| compound | symmetry | system | method | volume [Å³ per atom] |
|---|---|---|---|---|
| VMo2TaSe8 | P3m1 | +0.75% uniaxial strain along [11-20] | rev-vdW-DF2 | 20.9 |